Simulation summary

amorphous InGaZnO4 (cooled at 3 K/ps), H atom (neighbours Ga at 1.63 Å (which has 3 O), In at 2.13 Å (5 O); nearest O at 2.55 and 2.68 Å) at interstitial H (charge -1; as H on metal; nearest metals Ga at 1.6 Å, In at 2.1 Å, Zn at 2.6 Å, Zn at 3.2 Å and Zn at 3.3 Å) by LAK on r2SCAN geometries (remark: such values missed their lab check, which had only other elements; a learned potential made the glass; usually not the lowest form at this charge; includes a lasting rearrangement of the glass) → quadrupole coupling C_Q of ²H 0.058 MHz, field-gradient asymmetry η 0.42
an isolated pair of neutral Ti and As atoms, lowest electronic state found by scalar-relativistic r2SCAN → highest occupied orbital energy (0.6 Å apart) -4.01 eV, highest occupied orbital energy (0.7 Å apart) -4.16 eV, highest occupied orbital energy (0.8 Å apart) -4.53 eV, highest occupied orbital energy (0.9 Å apart) -3.05 eV, highest occupied orbital energy (1 Å apart) -3.57 eV, highest occupied orbital energy (1.1 Å apart) -3.68 eV
gas-phase reaction GaMe2(tBu) → GaHMe2 + Me2C=CH2 by ωB97M-V//PBE0-D3(BJ) (remark: this method missed its lab check) → activation enthalpy at 298 K (one step) 149.9 kJ/mol, Gibbs energy of activation at 298 K and 1 bar (one step) 159 kJ/mol, Gibbs energy of activation at 500 K and 1 bar (one step) 164 kJ/mol, Gibbs energy of activation at 700 K and 1 bar (one step) 168 kJ/mol
amorphous In-Ga-Zn oxide (In:Ga:Zn = 2:1:1), O atom (bonded to 2 In and 2 Ga; 2.57 Å from the defect) at an O vacancy holding one H (charge +1; as H on metal; the missing O was bonded to 2 Ga and 1 Zn; nearest metals Ga at 1.9 Å, Zn at 1.9 Å, Ga at 2.4 Å, Ga at 2.4 Å and Ga at 3.4 Å) by HSE06 on r2SCAN geometries (remark: such values missed their lab check; a learned potential made the glass) → quadrupole coupling C_Q of ¹⁷O 1.74 MHz
aqueous cleavage of the Si-O bond of Si(C2H5)(OH)2-OSiH3 (a cluster model of a low-k film or a silane's monolayer) by HF, microsolvated by 3 extra waters, 1 mol/L etchant, associative route by r2SCAN-D4/SMD//B3LYP-D4 (remark: this method missed its lab check; in ωB97M-V/SMD it lies below a neighboring minimum, so is no barrier from that side) → Gibbs energy of the first transition state relative to the separated reactants (Si-F forms and H transfer, 25 °C) 59.1 kJ/mol, Gibbs energy of the second transition state relative to the separated reactants (H transfer, 25 °C) 45.2 kJ/mol, Gibbs energy of the third transition state relative to the separated reactants (Si-O breaks, 25 °C) 48.0 kJ/mol
amorphous SiO2 with 4.1 OH per nm², bis(2,4-dimethylpentadienyl)ruthenium adsorbed on a full inhibitor layer of (dimethylamino)trimethylsilane (bound by SiMe3(NMe2) + H* → SiC3H9* + C2H7N; 2.8 per nm²), less one molecule per cell,, 1.45 nm² cell by r2SCAN+rVV10 (remark: not checked against measurements; one patch of a glass that a learned potential made; the slab has a lower form) → molecular adsorption energy (negative if bound) -0.75 eV
beta-Si3N4 in P63/m, Zn on Si's site, net spin 2 μB at charge 0 and 1 μB at charge -1 by HISS (remark: from an extrapolated curve; such barriers missed their lab check, and real ones can be far lower) → classical capture barrier from the configuration-coordinate curves (hole capture at charge -1) 0.04 eV
Hf0.5Zr0.5O2 (polar orthorhombic Pca2₁) doped with Ga on 6.25% of the cation sublattice and charge-balanced by vacancies on 1.56% of O sites, (111) film, +2% biaxial strain, Hf15Zr15Ga2O63 SQS cell, homogeneous polarization switching via Pbcm with O crossing the cation planes by r2SCAN (remark: not checked against measurements) → switching barrier 175.5 meV per formula unit, energy of the reversed state relative to the start, with the dopants left in place 11.2 meV per formula unit, spontaneous polarization (half the charge switched along c) 77.9 μC/cm²